First-principles data

r2SCAN+SOC gives hexagonal ordered BaZnGe0.5Sn0.5 (#187) a mean density of states in a window of roughly ±0.4 eV centred on EF of 0.297 states/eV per atom.

r²SCAN predicts that a (010) slab of monoclinic Ga2In2La3 (#12) (film 4.1 angstroms in thickness) has a mean density of states in a window of roughly ±0.2 eV centred on EF of 1.041 states/eV per atom.

r²SCAN gives a (100) slab of orthorhombic BFeIr (#43) (film 8.4 angstroms in thickness) a surface energy σ of 2.2 J/m^2.

HSE06 gives a (110) slab of tetragonal MoPtRh (#107) (film 7.7 angstroms in thickness) a work function φ of 4.8 eV.

PBEsol predicts that a (101) slab of tetragonal Bi4Ti (#124) (film 8.9 angstroms in thickness) has a surface energy σ of 0.6 J/m^2.

r²SCAN predicts that Sn_Sc in monoclinic LaScSe4Tl2 (#10) (1 out of 4) has a cell length a of 7.310 Å, a b-axis length of 4.229 Å, a lattice parameter c of 8.019 Å, a ⟨dNN⟩ (dopant site, 6-fold coordination) of 2.936 Å and a relative change in volume per atom of 0.871 %.

r²SCAN predicts that cubic LiRuSiTa (#216) has a cell length a of 6.008 Å, a mass density of 9.709 g cm⁻³, an average nearest-neighbour interatomic distance of 2.602 Å and a min. internuclear distance of 2.602 Å.

r2SCAN+rVV10 gives a (100) slab of orthorhombic BGa2N2P (#44) (film 6.4 angstroms in thickness) an electron affinity of 3.6 eV.